Computed values

monoclinic Ca₃Mg₂Al₄Si₄P₂ (space group C2/m); Meep, on r2SCAN; 365 nm extinction ratio as a wire-grid polarizer: 48.5 dB; wire-grid transmission for the passed polarisation at 365 nm: 60 %